DFT-PBEsol gives InSc2YN4 (space group R3m) a formation energy of -1.4 eV atom⁻¹.